Calculated properties

formula & case & theory & remark & ΔG(TS2, Si–Si cleavage) vs. separated reactants at 25 °C [kJ/mol] \\
\hline
the aqueous cleavage of the Si-Si bond of SiH2(SiH3)-SiH3 (a cluster model of silicon) by HF2⁻ & 3 further explicit waters, etchant at 1 mol/L, associative path & DLPNO-CCSD(T)/CBS//B3LYP-D4 plus ωB97M-V/SMD solvation & this method missed its lab check; no saddle was found, so a constrained structure stands in for it & 116.0 \\